Crystal  Symmetry  System  Theory  Remark  Result
diamond cubic Si  Fd-3m  Se on Si's site next to interstitial F, charge 0, spin 1/2, about Cs symmetry, nucleus: Si with 4 Si at 2.36 to 2.37 Å, 5.83 Å from the atom with the most spin, mean of 6 alike  PBEsol on HSE06 geometries  probably depends on the cell's size; sensitive to the k-mesh  Voronoi spin population of the atom 0.005 electrons
baddeleyite-type hafnia  -  pair made of a niobium-for-hafnium substitution and the nitrogen interstitial, charge -1, spin 1/2, about C1 symmetry, nucleus: Hf with 7 O at 2.03 to 2.27 Å, 3.95 Å from the atom with the most spin  r²SCAN on HSE06 geometries  this charge is never the stable one  Voronoi spin population of the atom 0.005 electrons
3C-SiC  F-43m  Mn on Si's site, 3C polytype, charge -1, spin 2, about Cs symmetry, nucleus: Si with 4 C at 1.83 to 1.89 Å, 3.11 Å from the atom with the most spin  HSE06  -  Voronoi spin population of the atom 0.024 electrons; s-orbital spin population in the atom's PAW sphere 0.003 electrons; p-projected spin magnetization within the atom's PAW sphere 0.005 electrons; d contribution to the site's PAW-sphere spin magnetisation 0.005 electrons